Simulation summary

Q: What does PBE give for the (110) surface of roquesite (copper indium sulfide) (7.9 Å slab)?
A: The surface energy is 0.39 J/m².

Q: What does PBE give for S replacing As (site 6 of 6) in Al$_3$InPAs$_3$ [Cm] (on 1 of 18 sublattice sites)?
A: The unit-cell edge length a is 7.090 Å, the b-axis length is 4.095 Å, the lattice parameter c is 26.78 Å, the ⟨d$_{NN}$⟩ (dopant site, 4-fold coordination) is 2.489 Å and the relative change in volume per atom is -0.040 %.

Task: estimate the r2SCAN result for the (110) surface of MoTiSi$_4$ [F222] (6.1 Å slab).
Answer: near-Fermi-level density of states (DOS, window half-width ≈ 0.2 eV) 0.546 states/eV per atom

Q: What does r2SCAN give for a neutral F interstitial in Ba2CaWO6 [I4/m] (30-atom cell, from the pure elements) (remark: doubtful: it includes the strain energy of another functional's geometry)?
A: The ΔE$_f$ is -0.60 eV.

Task: estimate the HSEsol result for the (110) surface of cubic barium chloride (10.3 Å slab).
Answer: calculated band gap 5.97 eV

Q: What does PBEsol give for CoAg [P-6m2]?
A: The unit-cell edge length a is 2.672 Å, the lattice parameter c is 4.466 Å, the ρ$_{calc}$ is 10.03 g cm⁻³, the average nearest-neighbor distance is 2.672 Å and the smallest interatomic separation is 2.672 Å.

Task: estimate the rVV10 result for Cl replacing Se in MoSSe [P-6m2] (on 1 of 8 sublattice sites) (remark: doubtful).
Answer: total magnetic moment per cell 0.228 Bohr magnetons and largest on-site spin moment 0.050 Bohr magnetons

Q: What does LDA give for a sheet of WMoTe4 [Pm] (1 layer)?
A: The near-Fermi-level density of states (DOS, window half-width ≈ 0.2 eV) is 0.199 states/eV per atom.

Q: What does PBEsol give for the (10-10) surface of PdMnGe [P-62m] (4.1 Å slab)?
A: The work function is 4.47 eV.

Q: What does vdW-DF2 give for the (100) surface of alpha-tungsten diphosphide (11.1 Å slab) (remark: doubtful: it includes the strain energy of another functional's geometry)?
A: The surface energy is 1.13 J/m².

Q: What does PET-OMAD-S (machine-learned potential) give for Hg$_4$MgS$_5$ [R3m] (remark: without LO-TO splitting)?
A: The top zone-centre optical mode is 350 1/cm.

Task: estimate the vdW-DF-C09 result for the (10-10) surface of AlGa$_5$N$_6$ [P31m] (9.5 Å slab) (remark: doubtful: it includes the strain energy of another functional's geometry).
Answer: surface energy 2.14 J/m²